Calculated properties

The (11-20) surface of Co3Pd3Ni (R3m) (slab thickness = 5.2 Å) was studied in r2SCAN, where its electronic DOS in a window of about ±0.2 eV centered on the Fermi energy equals 0.687 states/eV per atom, its spin polarisation near the Fermi level equals -51.98 % and its maximum site-projected spin moment equals 2.171 μB.